Computed values

## monoclinic Hf<sub>4</sub>C<sub>3</sub> (C2/m), (3 1 -1) facet
r²SCAN results
remark: on (31−1), with the saddle 0.78 eV below the gas
r2SCAN E<sub>act</sub> for surface dissociation of H<sub>2</sub>O (gas-phase initial state): 0.00 eV